Calculated properties

compound & space group & case & theory & result \\
\hline
LuAuF$_6$ & R-3, No. 148 & - & PBEsol+U & D(E) averaged from about 0.2 eV below to about 0.2 eV above E$_F$ 0.807 states/eV per atom \\
Mn$_2$RhB$_2$ & Cmmm, No. 65 & +4.5% [010]/[001] shear strain & r²SCAN-L & D(E) averaged from about 0.2 eV below to about 0.2 eV above E$_F$ 0.469 states/eV per atom; spin polarisation near the Fermi level -6.35 %; largest on-site spin moment 2.866 Bohr magnetons \\
Ti5Cu & Cmmm & - & PBEsol & D(E) averaged from about 0.2 eV below to about 0.2 eV above E$_F$ 1.492 states/eV per atom; Voigt–Reuss–Hill shear modulus 32.09 GPa; Young's modulus E in the Hill approximation 88.51 GPa; Hill-averaged Poisson ratio 0.379; speed of sound (longitudinal, polycrystalline) 5.543 km/s; polycrystalline transverse sound velocity 2.447 km/s \\
Cu3Ni & Pm-3m & - & LAK & D(E) averaged from about 0.2 eV below to about 0.2 eV above E$_F$ 0.546 states/eV per atom; ⟨v$_F$⟩ 4.243 10⁵ m/s \\